Simulation summary

1. GaN, Cd_Ga–Mn_Ga center, charge 0, spin 3/2, about Cs symmetry, nucleus: Cd with 4 N at 2.16 to 2.26 Å, part of the defect, 3.21 Å from the atom with the most spin: PBEsol on HSE06 geometries (remark: the isotropic part lacks core polarization) ¹¹¹Cd isotropic hyperfine coupling constant -19.5 MHz, b(¹¹¹Cd) [A∥ = a + 2b] -0.51 MHz